Calculated properties

Task: estimate the DFT (r2SCAN) result for GaP.
Answer: mean phonon thermal conductivity κph at a temperature of 300 K 103.0 W m-1 K-1 and κl,avg (300 K, no isotope scattering) 114.4 W m-1 K-1
Experiment gives it a thermal conductivity of 110 W/(m K) (298 K, undoped).